Simulation summary

rev-vdW-DF2//r2SCAN+rVV10 gives the reaction ZnEt2 → ZnEt* + Et* (ZnEt2 = diethylzinc) at a full inhibitor layer of aniline (bound by aniline → C6H6N* + ½ H2; 2.6 per nm²), less one molecule per cell, on bare Mo(110) (1.54 nm² cell) (remark: not checked against measurements; from a constrained structure, not a true saddle) a transition-state level, with the zero of energy at the separated reactants of -1.42 eV, an E$_a$ from the adsorbed state of 0.14 eV and an inhibitor-induced shift in transition-state energy (inhibited minus uninhibited surface, each at its best site) of 0.24 eV.
ωB97M-V//PBE0-D3(BJ) gives the gas-phase reaction GaMe3(CO) → GaMe3 + CO (remark: this method missed its lab check) a bond dissociation enthalpy, ΔH_298 of 14.3 kJ/mol, a ΔG (298 K, 1 bar) of -25 kJ/mol, a ΔG (500 K, 1 bar) of -52 kJ/mol and a ΔG (700 K, 1 bar) of -78 kJ/mol.
PBEsol ΔSCF on HSE06 geometries predicts that an N atom (bonded to 1 H at 1.01 Å and 2 Si at 1.71 to 1.73 Å; 4.8 Å into the amorphous Si3N4 from the interface at the N face (000-1) of GaN) in a stack of slab of GaN with Si$_3$N$_4$-covered polar faces (remark: atoms' shifts narrowly missed their lab check; one small model of the interface; includes this model's interface dipole) has a N 1s XPS peak shift toward higher binding energy from the average position inside the GaN of 0.73 eV, a N 1s XPS shift (initial-state part, referenced to the average peak position inside the GaN) of -0.48 eV and a final-state term of ΔE$_B$(N 1s) relative to the mean line in the GaN interior of 1.21 eV.
harmonic transition-state theory on r2SCAN+rVV10//rev-vdW-DF2 predicts that bond scission in MoO$_2$I$_2$* yielding MoO$_2$I* + I* on hexagonal MoSi$_2$(10$\bar{1}$1) terminated by Si atoms (remark: the same calculation in rev-vdW-DF2 missed its lab check on barriers; the surface itself rearranges; it probably has a faster way to split) has a log10 of the reverse rate coefficient in s⁻¹ per surface site at 300 °C, for unit coverages of the reacting species of 6.9.
r2SCAN+rVV10 gives PhSH adsorbed on 4H-SiC(0001), with one OH on each top Si atom (coverage 1.02 per nm², intact) (remark: an idealized termination) a surface distortion energy of 0.07 eV, an E(adsorbate in adsorbed geometry) − E(relaxed free adsorbate) of 0.03 eV, an adsorbate-surface interaction energy E$_{int}$ at the adsorbed geometry of -0.69 eV and a non-local van der Waals contribution to the adsorption energy of -0.40 eV.
harmonic transition-state theory on r2SCAN+rVV10//rev-vdW-DF2 gives the decomposition of adsorbed SiO to O and Si adatoms over nickel-terminated delta-Ni$_2$Si(100) (lattice constants ordered b < a < c) (remark: the same calculation in rev-vdW-DF2 missed its lab check on barriers) a lg(k$_{fwd}$/s⁻¹) at 200 °C of 5.0, a lg(k$_{fwd}$/s⁻¹) at 300 °C of 6.4, a lg(k$_{fwd}$/s⁻¹) at 400 °C of 7.4 and a log10 γ at 300 °C, γ = reaction probability per gas-surface collision of 0.0.
DFT (r2SCAN) predicts that the B-for-Si substitution at the CoSi$_2$(111)/3C-SiC(111) coincidence-lattice interface with Si/Si terminations (one solute atom per 1.10 nm², matched at 9:13 surface cells, rotated by 13.9°, SiC strained by 1.5% and 1.5%) (remark: not checked against measurements; an idealized interface, with no sites tried inside the SiC) has a bulk-to-free-surface segregation energy of a substitutional solute, bulk CoSi$_2$ to CoSi$_2$ fracture surface (negative ⇒ segregation favoured) of -0.78 eV.
B2GP-PLYP-D3(BJ)//ωB97X-D3(BJ) predicts that the gas-phase dissociation InMeCl → InMe + Cl (remark: not checked against measurements) has a BDE at 0 K of 2.71 eV.
DFT (r2SCAN) predicts that an O atom (bonded to 2 In and 1 Ga; 1.69 Å from the defect) at interstitial H (charge -1; as a hydroxyl; nearest metals Zn at 2.5 Å, Zn at 2.6 Å, In at 2.6 Å, In at 2.8 Å and Ga at 2.8 Å) in amorphous 2:1:1 indium-gallium-zinc oxide (remark: not checked against measurements; a learned potential made the glass; metals trap two of the electrons, and in HSE06 such forms are almost never as stable as charge +1; includes a lasting rearrangement of the glass; without the cell's charged background, about 0.2 eV higher per unit of positive charge; with the core hole its sign may differ) has an initial-state O 1s core-level shift (CLS) from the mean O binding energy in the defect-free film of -0.30 eV and an initial-state contribution to the O 1s binding energy shift, referenced to the same atom with no defect present of 0.12 eV.
r2SCAN with HSE06 band edges predicts that B replacing Ca (BCa) in cubic CaF$_2$ (remark: such peaks were too low in GaN; this method missed its lab check on levels) has an emission peak energy for radiative hole capture in charge state -2 of 6.58 eV.
r2SCAN+rVV10 gives one antimony atom on an unsupported 1T-phase SnS$_2$ monolayer with one sulfur vacancy on the upper side (where it lands from below) a QTAIM charge of Sb of 0.83 e, a μ_Sb (Hirshfeld) of 0.01 Bohr magnetons, a total magnetization of 1 Bohr magnetons, a shortest antimony–sulfur distance of 2.55 Å and a shortest antimony–tin distance of 2.84 Å.
RPBE//rev-vdW-DF2 gives the reaction cyclo[C(C(C)(CH2))CHCHC(CH2)CHCH]* → cyclo[C(C(C)(CH))CHCHC(CH2)CHCH]* + H* on Ru(0001) an activation barrier relative to the adsorbed reactant of 0.87 eV.
harmonic transition-state theory on RPBE//rev-vdW-DF2 predicts that SiH$_2$N(C(CH$_3$)(NCH(CH$_3$)$_2$))(CH(CH$_3$)$_2$)* → iPr-amd* + SiH$_2$* on the Co/Si-terminated CoSi$_2$(110) surface (iPr-amd: N,N'-diisopropylacetamidinate) (remark: the barrier may be too low, as DFT didn't follow the whole path) has a lg(k$_{fwd}$/s⁻¹) at 200 °C of 7.9, a lg(k$_{fwd}$/s⁻¹) at 300 °C of 8.8, a lg(k$_{fwd}$/s⁻¹) at 400 °C of 9.5 and a log10 of the reverse rate coefficient in s⁻¹ per surface site at 300 °C, for unit coverages of the reacting species of 3.8.
HSE06-D3(BJ)//r2SCAN+rVV10 gives the reaction Cl* + H* → HCl(g) (recombinative desorption) at the two atoms of one dimer (Si-Cl and Si-H) on otherwise clean Ge(001)-(2×1) with all first-layer atoms being Si (2.56 nm² cell) (remark: r2SCAN+rVV10 missed its lab check on barriers; no saddle was found) a reaction barrier of 2.85 eV.
DFT (r2SCAN) predicts that gallium-doped Hf$_{0.5}$Zr$_{0.5}$O$_2$ in the polar Pca2_1 phase, Ga on 6.25% of cation sites with compensating V_O on 1.56% of O sites ((001) film at -2% biaxial strain, one quasi-random Hf15Zr15Ga2O63 cell) (remark: not checked against measurements) has an average low-frequency dielectric constant at constant strain of 23.5, an out-of-plane static relative permittivity of the film, strain-clamped of 27.7, an ε$_∞$ (mean) of 4.83, a static dielectric constant for E ∥ a (long axis), clamped cell of 19.6, a low-frequency dielectric constant along [010], clamped cell of 23.3 and a static dielectric constant along the polar c axis at fixed strain of 27.7.
hybrid DFT (HSE06) gives a Te–vacancy defect pair (TeSi–VSi) in Si (charge +1, spin 1/2, about Cs symmetry, nucleus: Si with 4 Si at 2.36 Å, 3.81 Å from the atom with the most spin) a local spin population from Voronoi analysis of 0.036 electrons, a spin-up minus spin-down s occupation in the atom's PAW sphere of 0.003 electrons, a net p-electron spin within the atom's projector augmented-wave sphere of 0.014 electrons and a d-projected spin magnetization within the atom's PAW sphere of 0.001 electrons.
PBE0-D3(BJ)//ωB97X-D3(BJ) predicts that the electron-induced loss of a singly charged oxygen cation from gas-phase WOS$_2$ leaving neutral WS$_2$ and 2 free electrons (remark: not checked against measurements; a ground state's spin is unsure) has a 0 K thermochemical limit for the reaction of 20.18 eV.
scalar-relativistic PBE0 gives the fluorine–tantalum neutral-atom pair in isolation (lowest electronic state found, spin-unrestricted) (remark: unlike r2SCAN's) a net number of unpaired electrons at 1.5 Å of 2.
DFT (r2SCAN) predicts that Rh (space group No. 225) (in uniaxial strain normal to (100), lateral lattice held) (remark: run without spin, though a magnetic state lies lower at the highest stress; past the first instability in r2SCAN) has a Cauchy stress at 30% tensile strain of 41.5 GPa.
RPBE//r2SCAN+rVV10 predicts that the reaction 1/2 N2(g) → N(surface) on N adsorbed on clean Ni(100), coverage 16.7 nm⁻² (0.96 nm² cell) (remark: r2SCAN+rVV10 missed its lab check; a rebuilt layer, which a real surface needn't reach; its electronic state is in doubt) has an average reaction energy from zero to this coverage of 0.16 eV and a coverage-averaged reaction energy, 12.5 nm⁻² → this coverage of 0.29 eV.
harmonic transition-state theory on rev-vdW-DF2 predicts that the reaction Al(Me-amd)Cl2* → AlCl2* + Me-amd* on Al-terminated θ-CuAl2(001) (Me-amd: N,N'-dimethylacetamidinate) (remark: this method missed its lab check on barriers) has a lg(k$_{fwd}$/s⁻¹) at 200 °C of 8.3, a lg(k$_{fwd}$/s⁻¹) at 300 °C of 9.3, a lg(k$_{fwd}$/s⁻¹) at 400 °C of 10.1, a log10 of the reverse rate coefficient in s⁻¹ per surface site at 300 °C, for unit coverages of the reacting species of 9.3 and a log10 γ at 300 °C, γ = reaction probability per gas-surface collision of 0.0.
PBE0-D3(BJ)//ωB97X-D3(BJ) gives the polar dissociation of an isolated NbO$_2$(OH) molecule to NbO(OH)⁺ and O⁻ by electron impact (remark: not checked against measurements) a 0 K thermochemical limit for the reaction of 12.56 eV.
r2SCAN+rVV10 predicts that a C atom (bonded to 3 H and Zn, and to Ni of the surface) of intact adsorbed ZnMe2 on clean (010)-oriented NiSi surface (Pnma convention, b shorter than a and c) (coverage 0.89 per nm²) (remark: the thin slab distorts; the surface is metastable, as it has a lower form; at best metastable, as a reacted form is lower) has a minimum C–H bond length of 1.09 Å, a d$_{max}$(C–H) of 1.10 Å, a bond distance R(C–Zn) of 2.08 Å, a r(C_ads–Ni_surf) of 2.23 Å and a z − z(top heavy atom of the adsorbate-free surface) of 2.4 Å.
RPBE on r2SCAN geometries predicts that Ru dissolved in MoN (space group No. 62) (rich limits set by the pure elements or spontaneous vacancies, ignoring other compounds) (remark: not checked against measurements; the perfect host can distort, which makes this less sure; this route is in doubt) has an equilibrium activation energy for diffusion by the interstitial mechanism, relative to its most stable site (Mo-rich limit) of 7.31 eV and an equilibrium activation energy for diffusion by the interstitial mechanism, relative to its most stable site (N-rich limit) of 7.74 eV.
DFT-PBEsol gives a cluster of 6 Al atoms on adsorbate-free Ge(100) in the p(2×2) buckled-dimer reconstruction (unreacted with the surface) (remark: the same calculation in r2SCAN+rVV10 missed its lab check; may include a change of the surface itself; an atom lies within the surface; a larger cell may hold a lower, longer shape; the flat form isn't level) an energy of the heaped or upright form less the flat-lying form of 0.15 eV.
DFT (r2SCAN) gives fcc iridium(111) electrodes sandwiching roughly 20 Å of melt-quenched TaN (the lowest in energy of 3 small samples, listed from the bottom up, close-packed rows parallel, the two leads aligned) (remark: this method missed its lab check; a learned potential made the glass) a W$_{sep}$ (rigid) at the weakest rigid cut of 3.89 J/m2, a relaxed W$_{sep}$ at the weakest rigid cut of 3.62 J/m2, an unrelaxed W$_{ad}$, lower Ir/TaN of 6.10 J/m2 and a rigid-cut work of separation, TaN/upper Ir of 6.19 J/m2.
CCSD(T)//ωB97X-D3(BJ) predicts that the gas-phase reaction e + SbI → Sb⁺ + I + 2e (remark: not checked against measurements; an atom's spin-orbit lowering may be too small) has a 0 K thermochemical limit for the reaction of 10.61 eV.
detailed balance with unit sticking on optB88-vdW//rev-vdW-DF2 gives CH$_3$CCH* on the Mo/N-terminated β-Mo$_2$N(001) surface (remark: the same calculation in rev-vdW-DF2 missed its lab check on binding energies) a log10 of the desorption rate constant in s⁻¹ at 200 °C of -10.6, a log10 of the desorption rate constant in s⁻¹ at 300 °C of -5.6 and a log10 of the desorption rate constant in s⁻¹ at 400 °C of -2.1.
r2SCAN+rVV10 gives Ga(iPr)3 adsorbed on α-cristobalite SiO2(101) with 4.9 single silanols per nm² (coverage 0.61 per nm², intact) a surface distortion energy of 0.14 eV, an E(adsorbate in adsorbed geometry) − E(relaxed free adsorbate) of 0.10 eV, an adsorbate-surface interaction energy E$_{int}$ at the adsorbed geometry of -1.31 eV and a non-local van der Waals contribution to the adsorption energy of -0.49 eV.
r2SCAN + transition-state theory with a kT/h prefactor predicts that a Si dangling bond (backed by three Si, a model of the Pb1 centre) near the interface of SiO$_2$ layer on Si(001) (model no. 2) (1.1 Å into the Si from interface 2, total charge +1, reaction: Si-H + H on an anion → bare Si + H2) (remark: one path at one site in one model; the H2 is bound to the site; the same calculation in HSE06 missed its lab check) has a common logarithm of the forward rate coefficient in s⁻¹, with zero-point correction, at 125 °C of 7.5, a common logarithm of the forward rate coefficient in s⁻¹, with zero-point correction, at 400 °C of 9.9, a log10(k$_{reverse}$ [s⁻¹]) at 125 °C, incl. ZPE of 9.0 and a log10(k$_{reverse}$ [s⁻¹]) at 400 °C, incl. ZPE of 10.8.
PBEsol ΔSCF on r2SCAN+rVV10 geometries gives an I atom (in HfI3; bonded to Hf; one of 3 alike) of reacted HfI4 (split into HfI3 (on N) and I (on Si)) on amorphous Si$_3$N$_4$ with NH$_2$ and NH surface densities of 4.3 and 4.3 nm⁻², respectively (coverage 0.86 per nm²) (remark: its lab check passed, but had no case like this; one small patch, and a learned potential made the glass; the surface is metastable, as it has a lower form; other products may be lower) a BE(I 3d5/2) relative to E$_{vac}$ of the surface prior to adsorption (single-line experimental calibration) of 622.53 eV.
r2SCAN+rVV10 predicts that antipolar orthorhombic Pbca ZrO$_2$ with a germanium cation fraction of 6.25% (clamped to the polar phase's (111) plane at -2% biaxial strain, in its own lowest orientation, one quasi-random Zr30Ge2O64 cell) has a volume per cation site of 32.79 Å^3 and a half the trace of the in-plane stress tensor (tensile positive) of -5.3 GPa.